| Formula | Symmetry | Case | Method | Remark | ⁹¹Zr anisotropic hyperfine coupling constant b (A∥ = a + 2b) [MHz] |
|---|---|---|---|---|---|
| ordered Hf0.5Zr0.5O2 | Pc | nitrogen–tantalum complex (N_O–Ta_Hf), polar orthorhombic phase, Hf and Zr in alternate (001) planes, charge +1, spin 1/2, on the O site with 2 Hf and 1 Zr at a mean 2.11 Å, about C1 symmetry, nucleus: Zr with 6 O at 2.03 to 2.26 Å and 1 N at 2.28 Å, 2.28 Å from the atom with the most spin | r²SCAN on HSE06 geometries | hardly checked against measurements for such a metal; this charge is never the stable one; the isotropic part lacks core polarization; in a test radical the isotropic part was over 25% off the all-electron value | -0.38 |
| m-ZrO2 | - | lanthanum–titanium complex (La_Zr–Ti_Zr), charge -2, spin 1/2, about C1 symmetry, nucleus: Zr with 7 O at 2.06 to 2.23 Å, 3.27 Å from the atom with the most spin | PBEsol on HSE06 geometries | hardly checked against measurements for such a metal; the isotropic part lacks core polarization | -0.30 |